DFT results

DFT (r2SCAN) predicts that Hf at the Σ3 (112)[1-10] symmetric tilt grain boundary in fcc Rh (substituting on the most compressed Rh site, one solute atom per 0.71 nm²) (remark: this method missed its lab check) has a solute binding energy relative to a substitutional site in bulk Rh, negative if bound of 0.15 eV.